Calculations on the ligand transfer F* + BCl3 → Cl* + BFCl2, which hands Cl to a top Zr atom (originally bonded to 5 F and 3 O; already with 2 Cl in place of as many F) on fluorine-terminated m-ZrO<sub>2</sub>(-111) with a F surface density of 18.0 nm⁻² (lateral cell area of 1.33 nm²) with HSE06-D3(BJ)//r2SCAN+rVV10 (remark: not checked against measurements; the starting surface has a lower form; the surface is metastable, as it has a lower form) yield an adsorption energy before reaction (negative if bound) of -0.58 eV.

Calculations on the reaction H2 → H* + H* (dissociative adsorption) on adsorbate-free Cu(111) (0.88 nm² slab cell) with r2SCAN+rVV10 (remark: not checked against measurements) yield an adsorption energy before reaction (negative if bound) of -0.04 eV, a reaction energy (from the separated reactants to the product) of -0.35 eV and a reaction energy (from the separated reactants to the product, at the best site found) of -0.73 eV.

Calculations on the etch step (*O)SiF3 + HCl(g) → *OH + SiClF3(g) (HCl breaking the last Si-O back bond; once the site has reacted with 2 HF) on amorphous SiO<sub>2</sub> with an OH coverage of 4.1 nm⁻² (initial Si site coordination: 3 F at 1.57/1.57/1.57 Å + 1 O at 1.59 Å, A<sub>cell</sub> = 1.45 nm²) with r2SCAN+rVV10 (remark: not checked against measurements; one patch of a glass that a learned potential made; one site of one small amorphous model; the surface is metastable, as it has a lower form) yield an adsorption energy before reaction (negative if bound) of -0.61 eV, a reaction energy (from the separated reactants to the separated products) of 0.69 eV, a reaction energy (from the separated reactants to the separated products, at the best site found) of 0.43 eV and a reaction energy (from the separated reactants to the adsorbed products, before desorption) of 0.31 eV.

Calculations on the ligand transfer F* + BCl3 → Cl* + BFCl2, which hands Cl to a top Hf atom (originally bonded to 5 F and 3 O) on fluorine-terminated m-HfO<sub>2</sub>(-111) with a F surface density of 18.3 nm⁻² (lateral cell area of 1.31 nm²) with RPBE//r2SCAN+rVV10 (remark: not checked against measurements; the starting site has a lower form; the surface is metastable, as it has a lower form) yield an adsorption energy before reaction (negative if bound) of 0.33 eV and a reaction energy (from the separated reactants to the separated products, in the surface's lowest form found) of 0.02 eV.

With HSE06-D3(BJ)//r2SCAN+rVV10, we obtain for the ligand transfer F* + AlCl(CH3)2 → CH3* + AlFCl(CH3), which hands CH3 to a top Al atom (originally bonded to 3 O and 3 F) on fluorinated α-Al<sub>2</sub>O<sub>3</sub>(0001) with 15.3 F/nm² (lateral cell area of 1.37 nm²) (remark: not checked against measurements) an adsorption energy before reaction (negative if bound) of -0.50 eV and a reaction energy (from the separated reactants to the separated products, in the surface's lowest form found) of 0.92 eV.

Calculations on the ligand transfer F* + Si(CH3)3(NMe2) → NMe2* + SiF(CH3)3, which hands NMe2 to a top In atom (originally bonded to 3 O and 3 F) on fluorinated bixbyite In2O3(111), with 3.4 F per nm² (1.78 nm² cell) with r2SCAN+rVV10 (remark: not checked against measurements) yield an adsorption energy before reaction (negative if bound) of -1.06 eV, a reaction energy (from the separated reactants to the adsorbed products, before desorption) of 0.22 eV and a reaction energy (from the separated reactants to the separated products, in the surface's lowest form found) of -0.31 eV.

With HSE06-D3(BJ)//r2SCAN+rVV10, we obtain for the etch step (*Si)SiBr3 + Br(g) → *Si• + SiBr4(g) (Br• breaking the last Si-Si back bond) on Si(111) with one H bonded to every outermost Si atom (lateral cell area of 1.15 nm²) (remark: not checked against measurements; without the halogen atom's spin-orbit coupling) an adsorption energy before reaction (negative if bound) of -0.31 eV and a reaction energy (from the separated reactants to the separated products) of -0.56 eV.

With RPBE//r2SCAN+rVV10, we obtain for the reaction AsH2C(CH3)3(g) → AsHC(CH3)3* + H* (dissociative adsorption; AsHC(CH3)3 goes to the In atom and H to the P atom) at two bonded surface atoms (bare In and bare P) on clean InP(110) surface (periodic cell with a 1.47 nm² cross section) (remark: not checked against measurements) an adsorption energy before reaction (negative if bound) of -0.12 eV and a reaction energy (from the separated reactants to the product) of -0.26 eV.

Calculations on the etch step (*Ge)3GeH + HCl(g) → (*Ge)3GeCl + H2(g) (HCl replacing H) on hydrogen-terminated germanium (111) with one Ge-H bond per top-layer atom (periodic slab with a lateral area of 1.25 nm²) with RPBE//r2SCAN+rVV10 (remark: not checked against measurements) yield an adsorption energy before reaction (negative if bound) of 0.04 eV, a reaction energy (from the separated reactants to the separated products) of -0.56 eV, a reaction energy (from the separated reactants to the adsorbed products, before desorption) of -0.55 eV and a desorption energy of the gaseous product of 0.00 eV.

Calculations on the reaction CH3(g) + H* → CH4(g) (abstraction by a radical) at a surface Si atom on hydrogen-terminated 4H-SiC(0001) surface (0.98 nm² slab cell) with RPBE//r2SCAN+rVV10 (remark: not checked against measurements) yield an adsorption energy before reaction (negative if bound) of 0.02 eV, a reaction energy (from the separated reactants to the separated products) of -0.95 eV, a reaction energy (from the separated reactants to the adsorbed products, before desorption) of -0.91 eV and a desorption energy of the gaseous product of -0.03 eV.

With ωB97M-V//r2SCAN+rVV10 with a CCSD(T) cluster correction, we obtain for the reaction N-H* + SiH3(NiPr2) → N-SiH3* + HNiPr2 (first ligand exchange) on β-Si<sub>3</sub>N<sub>4</sub>(0001) bearing 6.0 NH<sub>2</sub> groups and 6.0 NH groups per nm² (1.50 nm² slab cell) (remark: not checked against measurements) an adsorption energy before reaction (negative if bound) of -0.60 eV, a reaction energy (from the separated reactants to the separated products) of -0.45 eV, a reaction energy (from the separated reactants to the adsorbed products, before desorption) of -0.76 eV and a desorption energy of the gaseous product of 0.30 eV.

Calculations on the reaction H(g) + H* → H2(g) (abstraction by a radical) at a surface N adatom on InN(0001)-2×2, N adatom structure, H-covered (1.30 nm² slab cell) with r2SCAN+rVV10 (remark: not checked against measurements) yield an adsorption energy before reaction (negative if bound) of -0.06 eV, a reaction energy (from the separated reactants to the separated products) of 0.09 eV, a reaction energy (from the separated reactants to the adsorbed products, before desorption) of 0.04 eV and a desorption energy of the gaseous product of 0.05 eV.

With ωB97M-V//r2SCAN+rVV10 with a CCSD(T) cluster correction, we obtain for the reaction BCl3(g) + H* → BCl2* + HCl(g) (exchange with a surface group; the two bonds swap partners) at a surface Ge atom next to Ge on H-covered Si(001)-2×1 (2.36 nm² cell) (remark: not checked against measurements) an adsorption energy before reaction (negative if bound) of -0.31 eV, a reaction energy (from the separated reactants to the separated products) of 0.41 eV, a reaction energy (from the separated reactants to the adsorbed products, before desorption) of 0.26 eV and a desorption energy of the gaseous product of 0.15 eV.

With RPBE//r2SCAN+rVV10, we obtain for the reaction SiMe3(NMe2) → SiMe3* + NMe2* (dissociative adsorption) on Mo(110), with half a layer of O in threefold hollows (2×1) (1.12 nm² cell) (remark: not checked against measurements) an adsorption energy before reaction (negative if bound) of 0.90 eV, a reaction energy (from the separated reactants to the product) of 0.50 eV and a reaction energy (from the separated reactants to the product, at the best site found) of 0.13 eV.

Calculations on the reaction NH3(g) → NH2* + H* (dissociative adsorption; NH2 goes to the Ga atom and H to the N atom) at two bonded surface atoms (bare Ga and bare N) on GaN (10-10) (clean, 1 In in nearest like top-layer site not bonded to reaction site) (1.32 nm² slab cell) with r2SCAN+rVV10 (remark: not checked against measurements; the adsorbed state is at another site) yield an adsorption energy before reaction (negative if bound) of -1.69 eV.

Calculations on the reaction NH3(g) + CH3* → NH2* + CH4(g) (exchange with a surface group; the molecule's H atom bonds to the surface group's C atom, and the rest of the molecule stays on the surface) at a surface Ga atom on H-precovered In<sub>0.25</sub>Ga<sub>0.75</sub>N(0001), reaction site excepted (three-quarters of the surface atoms H-terminated, an adjacent Ga among them, A = 1.11 nm² per cell) with rev-vdW-DF2//r2SCAN+rVV10 (remark: not checked against measurements; one random arrangement of the alloy) yield an adsorption energy before reaction (negative if bound) of -1.55 eV, a reaction energy (from the separated reactants to the separated products) of -0.37 eV, a reaction energy (from the separated reactants to the adsorbed products, before desorption) of -0.57 eV and a desorption energy of the gaseous product of 0.20 eV.

With r2SCAN+rVV10, we obtain for the reaction Pt(MeCp)Me3 → C9H15Pt* + H* (dissociative adsorption) on Ru(0001), with a quarter layer of O in hcp hollows (2×2) (1.01 nm² cell) (remark: not checked against measurements) an adsorption energy before reaction (negative if bound) of -1.27 eV, a reaction energy (from the separated reactants to the product) of -0.53 eV and a reaction energy (from the separated reactants to the product, at the best site found) of -0.86 eV.

With HSE06-D3(BJ)//r2SCAN+rVV10, we obtain for the etch step SOCl2(g) → Cl (on 1 Ti) + SOCl (on 1 O and 1 Ti) (SOCl2 breaking its S-Cl bond) on bare rutile TiO2(110) (1.15 nm² cell) (remark: not checked against measurements; sensitive to the slab's thickness) an adsorption energy before reaction (negative if bound) of -1.10 eV and a reaction energy (from the separated reactants to the product) of -2.31 eV.

With RPBE//r2SCAN+rVV10, we obtain for the etch step CHF3(g) → CHF2 (near the surface, with no covalent bond to it) + F (on 1 Ni) (CHF3 breaking its C-F bond) on clean (100) surface of NiO (lateral cell area of 1.38 nm²) (remark: not checked against measurements; no Hubbard U) an adsorption energy before reaction (negative if bound) of 0.29 eV.

Calculations on the ligand transfer O* + BBr3 → O-BBr2* + Br*, which hands Br to a top Ga atom (originally bonded to 3 O) on clean β-Ga<sub>2</sub>O<sub>3</sub>(010) (lateral cell area of 1.37 nm²) with rev-vdW-DF2//r2SCAN+rVV10 (remark: not checked against measurements; the surface is metastable, as it has a lower form) yield an adsorption energy before reaction (negative if bound) of -2.42 eV, a reaction energy (from the separated reactants to the product) of -4.16 eV and a reaction energy (from the separated reactants to the product, at the best site found) of -4.20 eV.

With r2SCAN+rVV10, we obtain for the etch step CHF3(g) → CF2 (near the surface, with no covalent bond to it) + F (on 1 Sn) + H (on 1 O) (CHF3 breaking its C-F bond) on bare rutile SnO2(110) (1.29 nm² cell) (remark: not checked against measurements; sensitive to the slab's thickness) an adsorption energy before reaction (negative if bound) of -0.79 eV.

Calculations on the reaction PH3(g) → PH2* + H* (dissociative adsorption; PH2 goes to the Ga atom and H to the As atom) at two bonded surface atoms (bare Ga and bare As) on clean Al<sub>0.5</sub>Ga<sub>0.5</sub>As(110) surface (1.36 nm² slab cell) with RPBE//r2SCAN+rVV10 (remark: not checked against measurements; one random arrangement of the alloy) yield an adsorption energy before reaction (negative if bound) of -0.20 eV and a reaction energy (from the separated reactants to the product) of 0.06 eV.

With RPBE//r2SCAN+rVV10, we obtain for the etch step CF4(g) → CF3 (on 1 Ni) + F (on 1 Si) (CF4 breaking its C-F bond) on clean Pnma-NiSi(010) (shortest cell edge along b) (lateral cell area of 1.13 nm²) (remark: not checked against measurements; the surface is metastable, as it has a lower form) an adsorption energy before reaction (negative if bound) of 0.11 eV and a reaction energy (from the separated reactants to the product) of -0.88 eV.

With r2SCAN+rVV10, we obtain for the reaction GeH4(g) → GeH3* + H* (dissociative adsorption; GeH3 goes to the Ge atom and H to the Ga atom) at the two atoms of one dimer (bare Ge and bare Ga) on clean Ge(001)-2×1 (2.56 nm² cell) (remark: not checked against measurements) an adsorption energy before reaction (negative if bound) of -0.37 eV and a reaction energy (from the separated reactants to the product) of -1.12 eV.